{"formula": "4H-SiC", "sg": "P63mc", "case": "Zn on Si's site, on the 2b site with 4 C neighbours at a mean 1.89 Å", "xc": "DFT-r2SCAN", "remark": "the spin is unsure", "unpaired electrons (charge 0)": 2, "unpaired electrons (charge -1)": 1, "unpaired electrons (charge -2)": 0.0, "local moment on the Zn atom (charge -1, in its PAW sphere) [μB]": 0.08}
{"formula": "[Sb(C2H3O2)(OH)3]− in water", "case": "seesaw, singlet, ligand bound by 1 carboxyl O; ligand, in any protonation state: acetate", "xc": "B3LYP-D4/C-PCM with 12 explicit outer waters", "mean bond length from Sb to the ligand's carboxyl O [Å]": 2.578, "mean bond length from Sb to hydroxide [Å]": 2.036, "number of hydrogen bonds donated to the outer waters": 2, "number of hydrogen bonds accepted from the outer waters": 7}